bare C54-TiSi2(001), reaction HfCl4 → HfCl3* + Cl*, 1.57 nm² cell, gas at 10 Pa | transition-state theory on optB88-vdW//r2SCAN+rVV10 (remark: r2SCAN+rVV10 missed its lab check on sticking probabilities; an unconfirmed saddle; other bonds change too; the product is barely a minimum; the saddle may be that of another motion; the slab has a lower form; with estimated vibrations) | log10 kr (reverse reaction, kr in s⁻¹) at 250 °C 12.7
amorphous Si3N4 with 4.3 NH2 and 4.3 NH per 100 Å² of surface, reaction [C11H19O2]* + RuO4 → [C11H19O2]O2RuO2* at a full inhibitor layer of 2,2,6,6-tetramethyl-3,5-heptanedione (enol) (bound by Hthd + NH2* → C11H19O2* + NH3; 1.7 per nm²), 10 Pa gas pressure, 1.16 nm² cell | transition-state theory on HSE06-D3(BJ)//r2SCAN+rVV10 (remark: not checked against measurements; its edge-sharing tetrahedra may be unusually reactive; one patch of a glass that a learned potential made; the slab has a lower form; with estimated vibrations) | log10 kr (reverse reaction, kr in s⁻¹) at 250 °C -5.8
amorphous HfO2 film surface with an areal OH density of 6.7/nm², reaction aniline → aniline* (which only swaps a proton with the surface), 10 Pa gas pressure, 1.19 nm² cell | transition-state theory on rev-vdW-DF2//r2SCAN+rVV10 (remark: this method missed its lab check on sticking probabilities; one patch of a glass that a learned potential made; other bonds change too; the saddle may be that of another motion; the step only swaps a proton, and leaves the molecule whole; with estimated vibrations) | log10 kr (reverse reaction, kr in s⁻¹) at 250 °C 2.0
W (110), bare, reaction C5H14NSi* + NH3 → SiMe3(NMe2) + NH2* at a full inhibitor layer of (dimethylamino)trimethylsilane (bound by SiMe3(NMe2) → SiC5H14N* + ½ H2; 2.0 per nm²), 10 Pa gas pressure, 1.48 nm² cell | transition-state theory on r2SCAN+rVV10 (remark: this method missed its lab check on layers' densities and losses) | log10 kr (reverse reaction, kr in s⁻¹) at 250 °C -2.1 | Ea for desorption of the gaseous product (Arrhenius, 250 °C) 0.84 eV | log10 A (s⁻¹) for desorption of the gaseous product at 250 °C 18.8 | log10[k_des(product) (s⁻¹)] at 250 °C 10.7 | log10 of the fraction of impinging molecules that react at 250 °C -10.8